crystal & case & method & remark & maximum adsorption-induced C–H bond length change [angstrom] \\
\hline
MeCpPtMe3/Rh(111), bare surface & undissociated, 1.01 molecules/nm² & r2SCAN+rVV10 & partly dissociated, with a bond stretched by over 18% & 0.091 \\
CoCp2 adsorbed on bare Mo(110) & undissociated, 0.89 molecules/nm² & r2SCAN+rVV10 & partly dissociated, with a bond stretched by over 18% & 0.043 \\